Q: What does DFT-LDA give for SrLi2Te2 (I4/mmm) (remark: doubtful)?
A: The CBM effective mass is 0.32 m_0.

Task: estimate the SevenNet-l3i5 (machine-learned potential) result for gadolinium niobium oxide (GdNbO4) (I41/amd).
Answer: lowest zone-center optical phonon frequency (negative if imaginary) 76.30 cm^-1

Q: What does HSE06 hybrid DFT give for MgV2O6 (C2/m)?
A: The calculated Eg is 4.26 eV.

Q: What does HSE06 hybrid DFT give for magnesium cadmium telluride (MgCd2Te3) (Cmc21) (with the lattice vectors of MgHg2Te3)?
A: The mean distance to the closest neighbouring atom is 2.811 Å and the mean bond length between the Cd site and its 4 nearest neighbours is 2.843 Å.